compound	symmetry	system	theory	refractive index at 589 nm with excitons	experimental value
HP1-SiS<sub>2</sub>	P2<sub>1</sub>/c	at 8 GPa	HSE06+BSE	2.596	-
AlBN<sub>2</sub>	Pc	-	G0W0+BSE	2.226	-
BaSi<sub>4</sub>O<sub>9</sub>	C2	on the lattice of PbSi4O9	G0W0+BSE	1.764	-
SiC	P4<sub>2</sub>/mnm	-	HSE06+BSE	2.672	SiC (phase not stated): refractive index = 2.7
Tl2AgRhH6	P-3m1	-	G0W0+BSE	2.812	-
AlB<sub>3</sub>N<sub>4</sub>	Pm	-1.5% uniaxial strain along [001]	HSE06+BSE	2.344	-
RbScO<sub>2</sub>	I-42d	at 3 GPa	HSE06+BSE	1.920	-
Sr<sub>2</sub>BiNbO<sub>6</sub>	R-3	on the lattice of Ba2BiNbO6	HSE06+BSE	2.561	-